Pt2NiGe (I4/mcm, #140) / r2SCAN meta-GGA / formation energy -0.28 eV/atom
Li4AlOsO6 (C2, #5) / r2SCAN meta-GGA / density 5.47 g/cm³ / energy above competing phases -6 meV/atom / cohesive energy 5.12 eV/atom